Calculated properties

Task: estimate the HSE06 result for the (001) surface of Y2Sc5N7 (C2/m) (14.3 Å film).
Answer: surface energy 1.85 J/m²

Q: What does r2SCAN give for the (10$\bar{1}$0) surface of PdRuF$_{6}$ (R$\bar{3}$) (5.8 Å thick)?
A: The surface energy is 0.60 J/m².

Q: What does LDA give for Br substituting for Se (next to 3 Ta) in a sheet of VTaCSe2 (5.56% Br)?
A: The density of states within about 0.4 eV of the Fermi level is 0.327 states/eV per atom.

Q: What does r2SCAN give for the (100) surface of Ge$_{2}$C (I$\bar{4}$m2) (7.0 Å thick)?
A: The work function is 4.60 eV.